Calculated properties

With r2SCAN+D4, we obtain for a trigonal CdP₂O₆N₂H₆(011̄1) slab [No. 147] a valence band maximum below the vacuum level of 6.92 eV.
Calculations on TlVO3 [Pnma] with DFT-r2SCAN yield an elastic shear modulus of 8 GPa and a Young's modulus E of 21 GPa.